First-principles data

OH-terminated amorphous SiO2 (4.1 OH nm⁻²), reaction C6H4N3* + H2 → benzotriazole + H* at a full inhibitor layer of benzotriazole (bound by benzotriazole + OH* → C6H4N3* + H2O; 2.1 per nm²), 1.45 nm² supercell, gas pressure 10 Pa by transition-state theory on ωB97M-V//r²SCAN+rVV10 (remark: r2SCAN+rVV10 missed its lab check on layers' densities and losses; one patch of a glass that a learned potential made; the slab has a lower form) -> Arrhenius activation energy Ea with the adsorbed state as initial state, T = 250 °C 1.72 eV, log10 of the forward rate constant from the adsorbed state (s⁻¹) at 250 °C -7.2, decadic logarithm of the reverse reaction rate constant, k in s⁻¹, at 250 °C -2.7, activation energy from the local Arrhenius slope for gaseous product desorption at 250 °C 0.86 eV, decadic logarithm of the rate constant for release of the gaseous product from the surface in s⁻¹ at 250 °C 9.0, log10 of the probability of reaction per gas-surface collision at 250 °C -19.3
the gas-phase dissociative ionization e⁻ + TeMe(NHMe) → Te(NHMe) + CH3⁺ + 2 e⁻ by r²SCAN-D4//ωB97X-D3(BJ) (remark: not checked against measurements) -> thermochemical threshold Eth(0 K) 12.04 eV
pristine W(110), reaction Hf(NMe2)4 → C8H23HfN4* + H* (by C-H scission; Hf(NMe2)4 = tetrakis(dimethylamido)hafnium) at a full inhibitor layer of 1,3-dimethylimidazol-2-ylidene (bound by IMe → C5H7N2* + ½ H2; 3.4 per nm²), less one molecule per cell,, 1.48 nm² supercell, gas pressure 10 Pa by transition-state theory on optB88-vdW//r²SCAN+rVV10 (remark: not checked against measurements; with estimated vibrations) -> Arrhenius activation energy Ea with the adsorbed state as initial state, T = 250 °C 0.60 eV, log10 of the forward rate constant from the adsorbed state (s⁻¹) at 250 °C 2.8, decadic logarithm of the reverse reaction rate constant, k in s⁻¹, at 250 °C 4.8, log10 of the probability of reaction per gas-surface collision at 250 °C -6.1
inward diffusion of B at the Al-terminated Al3Ta(110) surface, 1.4 B atoms/nm², from its most stable site on the surface to that up to 2.15 Å deep by rev-vdW-DF2 (remark: not checked against measurements; a lower route may have been missed; the saddle leads to a state with a displaced host atom) -> Ea (overall, without ZPE) 0.40 eV, ZPE(TS) − ZPE(IS) -0.02 eV, pre-exponential factor k0 of the rate coefficient at 300 °C 6.8e+12 s⁻¹
CHCHCCCHCH* → CHCHCCCH* + CH* on Si-terminated IrSi(011) (b < a < c) by r²SCAN+rVV10//rev-vdW-DF2 (remark: the same calculation in rev-vdW-DF2 missed its lab check) -> transition-state energy relative to the adsorbed reactant 1.91 eV
LuNiAl2 [Cmcm], at the r2SCAN equilibrium geometry, lattice constants ordered a < c < b by HSE06 + Boltzmann transport with a constant mean free path (remark: not checked against measurements) -> transverse Lorentz-force magnetoresistance Δρ/ρ (mean over three axes, B × MFP = 100 T nm) 1.0 %, transverse Lorentz-force magnetoresistance Δρ/ρ (mean over three axes, B × MFP = 1000 T nm) 24 %, orbital Δρ/ρ (B ∥ I, three-axis average, Bℓ = 100 T nm) 0.45 %, orbital Δρ/ρ (B ∥ I, three-axis average, Bℓ = 1000 T nm) 9.0 %
Si(111) terminated with one F per outermost Si atom, etch step (*Si)SiF3 + HF(g) → *SiH + SiF4(g) (HF breaking the last Si-Si back bond; once the site has reacted with 2 F2), 1.15 nm² slab cell by transition-state theory on HSE06-D3(BJ)//r²SCAN+rVV10 (remark: r2SCAN+rVV10 missed its lab check on barriers; a lower path may exist; an adsorbed atom starts beneath the surface) -> log10 of the rate per empty site in s⁻¹ for gas-phase reactant at 1 Torr crossing the barrier at 25 °C -22.1, log10 of the rate per empty site in s⁻¹ for gas-phase reactant at 1 Torr crossing the barrier at 250 °C -11.5, log10 of the rate per empty site in s⁻¹ for gas-phase reactant at 1 Torr crossing the barrier at 600 °C -5.7
NH2 at the β-Si3N4(0001) surface with F and NH densities of 6.0 and 6.0 per nm², coverage 0.67 × 10¹⁴ cm⁻², molecular state by RPBE-D3//r²SCAN+rVV10 (remark: not checked against measurements) -> adsorption energy, negative when adsorption is favourable -0.33 eV
low-density a-InGaZnO4 (ρ = 5.24 g/cm³), Zn atom (neighbours O at 1.90, 1.95, 2.03 and 2.30 Å; H at 1.76 Å; nearest metal Ga at 2.90 Å; 1.76 Å from the defect) at interstitial H (charge 0; as H on metal; nearest metals Zn at 1.8 Å, In at 2.7 Å, In at 3.0 Å, Zn at 3.4 Å and Zn at 3.5 Å) by LAK on r²SCAN geometries (remark: a learned potential made the glass; the isotropic part lacks core polarization; this form is never the stable one in HSE06) -> isotropic part of the ⁶⁷Zn hyperfine interaction -42.7 MHz, ⁶⁷Zn hyperfine tensor eigenvalue closest to zero -16.7 MHz, ⁶⁷Zn hyperfine tensor eigenvalue of second-largest magnitude -48.6 MHz, largest-magnitude ⁶⁷Zn A-tensor principal component -62.8 MHz
Si2N2O [Cmc21], vacancy of N, charge +2, spin 1/2, about C1 symmetry, nucleus: Si with 1 O at 1.59 Å and 2 N at 1.69 to 1.70 Å, with the most spin by hybrid DFT (HSE06) (remark: this charge is never the stable one; the isotropic part lacks core polarization) -> ²⁹Si Fermi contact term -241 MHz, A_dip(²⁹Si) (A∥ = A_iso + 2A_dip) -28.7 MHz
ZrCl4 on the bare titanium (0001) surface, coverage 0.84 × 10¹⁴ cm⁻², molecular state by vdW-DF2 (remark: the same calculation in r2SCAN+rVV10 missed its lab check; partly dissociated, with a bond stretched by over 18%; may include a change of the slab's magnetic state; at best metastable, as a reacted form is lower in r2SCAN+rVV10) -> adsorption energy, negative when adsorption is favourable -3.84 eV
gaseous ZnMe(OSiMe3), name: methyl(trimethylsiloxo)zinc by ωB97M-V without VV10//ωB97X-D3(BJ) -> molecular dipole moment 1.51 D
gaseous BCl3, name: boron trichloride by r²SCAN-D4//ωB97X-D3(BJ) (remark: not checked against measurements) -> EA_adiab 0.66 eV, vertical electron detachment energy of the anion 1.86 eV
gaseous SbF2Cl, name: chlorodifluoroantimony by binary-encounter-Bethe (BEB) theory on Hartree-Fock orbitals with an ωB97M-V threshold (remark: not checked against measurements) -> k_ion (Maxwellian electrons, kBT = 2 eV) 8.2e-17 m³/s, k_ion (Maxwellian electrons, kBT = 3 eV) 9e-16 m³/s, k_ion (Maxwellian electrons, kBT = 5 eV) 7.4e-15 m³/s, k_ion (Maxwellian electrons, kBT = 10 eV) 4.6e-14 m³/s
HBr adsorbed on bare Co(0001), coverage 1.19 per nm², intact by r²SCAN+rVV10 (remark: at best metastable, as a reacted form is lower in r2SCAN+rVV10) -> net atoms-in-molecules (Bader) charge on the adsorbate 0.04 e, change in work function on adsorption (ΔΦ) -0.62 eV, magnitude of the net Hirshfeld spin moment on the adsorbate 0.02 μB
hydrogen interstitial (H_i) in amorphous In-Zn oxide with In:Zn = 1:3 by DD-PBE0 (remark: a learned potential made the glass; not checked against measurements; some of its traps are shallow in r2SCAN, and may ionise in a larger cell) -> σ[ε(+1/-1)] over samples, each charge at its lowest-energy site 0.22 eV
polar orthorhombic (Pca21) Hf0.5Zr0.5O2 with Sc on 6.25% of the cation sites and W on 3.12% of the cation sites, fully relaxed (zero stress), one Zr15Hf14Sc2WO64 SQS realization, single ferroelectric domain, Voigt axes 1 ∥ long lattice vector and 3 ∥ P counted from fluorite by DFT (r2SCAN) (remark: not checked against measurements) -> e33 piezoelectric coefficient -1.50 C m⁻², e31 piezoelectric coefficient -2.31 C m⁻², e32 piezoelectric coefficient -1.78 C m⁻², e15 piezoelectric coefficient -0.37 C m⁻², e24 piezoelectric coefficient 0.65 C m⁻²
pristine Ru(0001), reaction Ru(dmbd)(CO)3 → Ru(dmbd)(CO)3* (between the inhibitors; Ru(dmbd)(CO)3 = tricarbonyl(2,3-dimethylbutadiene)ruthenium) at a full inhibitor layer of pyridine (bound by pyridine → pyridine*; 2.5 per nm²), 1.57 nm² supercell, gas pressure 10 Pa by transition-state theory on optB88-vdW//r²SCAN+rVV10 (remark: not checked against measurements; from a constrained structure, not a true saddle; other bonds change too; the inhibitors move aside, over an unknown barrier; the top may be a constrained point on the way into the layer; with estimated vibrations) -> common logarithm of the net per-site reaction rate in s⁻¹ at 150 °C, competition from other reactions ignored -11.0, common logarithm of the net per-site reaction rate in s⁻¹ at 250 °C, competition from other reactions ignored -9.4, common logarithm of the net per-site reaction rate in s⁻¹ at 350 °C, competition from other reactions ignored -8.3
N-for-O substitution in amorphous Ga-Zn oxide with 5 Ga to every 1 Zn, in place of an O atom that was bonded to Ga at 1.81 and 1.84 Å and Zn at 2.08 Å, Fermi level at the bottom of the conduction band, with 1/2 N2 and 1/2 O2 as references by DD-PBE0 (remark: a learned potential made the glass; not checked against measurements, and a related check on crystals missed; one site in one model) -> defect formation energy, q = +1 7.13 eV, defect formation energy, q = -1 2.73 eV
Si32C16O48H32 model of organosilicate glass (SiCOH) in which one bridge in four is CH2, one Ar atom, at the bottleneck of one simulation cell, in a ring of 8 Si, 3 C and 5 O atoms, centered 1.76 Å from the nearest atom of the unperturbed glass, shortest contact Ar–H 2.32 Å by rev-vdW-DF2 on r²SCAN+rVV10 geometries (remark: not checked against measurements; the glass is a bond-switching model) -> permeation barrier (highest point on the lowest-barrier path through the glass, relative to the free gas) 0.66 eV, overall diffusion barrier along the optimal minimum-energy path (MEP) through the glass, referenced to the lowest-energy site 0.86 eV
an O vacancy near the interface of amorphous Al2O3 on amorphous In3GaZn2O8, 0.4 Å into the amorphous Al2O3 from interface 2 by TASK (remark: one site in one model; shallow levels aren't counted; a nearby site is lower; a lower state of another sort isn't counted; includes a wider rearrangement of the stack; a lower structure may be missing) -> thermodynamically stable charge state with EF at the valence band maximum of amorphous In3GaZn2O8 2 e, most stable charge state when EF lies at the CBM of a-In3GaZn2O8 0.00 e
Σ59 (553)[1-10] symmetric tilt grain boundary in rock-salt HfN by DFT (PBEsol) (remark: not checked against measurements; a lower structure may exist; the cut leaves faces that lie above the crystal's plain ones; may depend on the cell's size) -> W_sep (work of separation) 3.92 J m-2
amorphous In-Ga-Zn oxide (In:Ga:Zn = 4:2:3), Ga atom (neighbours O at 1.81, 1.83, 1.84 and 1.87 Å; nearest metal Zn at 3.08 Å), defect-free, quenched sample 3 by r²SCAN ΔSCF (remark: not checked against measurements; a learned potential made the glass) -> ΔBE(Ga 2p) relative to the Ga mean in the defect-free film -0.20 eV
the gas-phase dissociative ionization e⁻ + CH2FCF3 → CH2FCF2 + F⁺ + 2 e⁻, parent molecule: 1,1,1,2-tetrafluoroethane by PBE0-D3(BJ)//ωB97X-D3(BJ) -> thermochemical threshold Eth(0 K) 22.63 eV